Q: What does r2SCAN+rVV10 give for L10 TiGa (P4/mmm)?
A: The calculated density is 6.38 g cm⁻³, the energy relative to the most stable decomposition products is -21 meV atom⁻¹, the cohesion energy is 4.52 eV per atom and the N(E_F) is 0.60 per eV per atom.

Task: estimate the r2SCAN+U result for Sr7Cu8FeO16 (Fmm2, no. 42).
Answer: K_0 109 GPa

Task: estimate the r2SCAN+rVV10 result for Zr3O (R-3c, no. 167).
Answer: K_0 142 GPa

Task: estimate the DFT (r2SCAN) result for Ca4RuO6 (R-3c).
Answer: calculated density 4.25 g cm⁻³, energy relative to the most stable decomposition products 15 meV atom⁻¹ and cohesion energy 5.56 eV per atom

Task: estimate the DFT (r2SCAN) result for Na2CuTaSe4 (C2/c, no. 15).
Answer: formation energy -0.96 eV per atom

Task: estimate the DD-RSH-CAM with spin-orbit coupling result for Ga4SiO8 (C2/m, no. 12).
Answer: calculated DD-RSH-CAM direct–fundamental gap difference E_g,dir − E_g 0.02 eV

Task: estimate the r2SCAN+rVV10 result for Hg7Cd8PtTe8S8 (P1) (no spin).
Answer: formation energy -0.36 eV per atom

Q: What does r2SCAN+rVV10 give for Sc5CuIn3 (P63/mcm, no. 193)?
A: The K_0 is 75 GPa.